Calculated properties

Al1 Cu1 Se1 Te1 (Cc, monoclinic) by DD-r²SCANH with spin-orbit coupling → calculated band gap 2.30 eV
Ba4 Hf1 O6 (R-3c, rhombohedral), (11-20) facet by r²SCAN → surface energy 0.66 J/m2
Pt2Mo-type VNi2 by r²SCAN → formation energy -0.23 eV/atom
Nb2 O8 Sr3 (R-3m, rhombohedral) by HSE06 → volume 15.8 Å³/atom
Pt1 Sn1 U1 (P-62m, hexagonal) by r²SCAN → net magnetic moment 0.00 μB/atom
In1 Te2 (Pnnm, orthorhombic) by HSE06 → calculated band gap 0.10 eV
Al1 Ca1 Ga1 Se4 (Ama2, orthorhombic) by r²SCAN+rVV10 → density 4.31 g/cm³, energy above competing phases 9 meV/atom, cohesive energy 4.11 eV/atom
Ga1 Si1 Ti1 (Cmcm, orthorhombic), (010) facet by the study of adsorption in HSE06 (starting from r²SCAN's structures) → adsorption energy of Cl by HSE06 -1.81 eV, adsorption energy of OH by HSE06 -1.28 eV, adsorption energy of Cl less that of OH by HSE06 -0.532 eV